First-principles data

ferroelectric lithium metatantalate, point defect Ca_{Li}, site fraction 1/8 | mBJ (remark: doubtful) | total magnetic moment per cell: 0.227 μ_B | largest local spin magnetic moment μ_spin: 0.058 μ_B
Ba3NiO4 in R-3c, point defect Na_{Ba}, site fraction 1/12 | DFT-PBEsol | total magnetic moment per cell: 9 μ_B | largest local spin magnetic moment μ_spin: 1.360 μ_B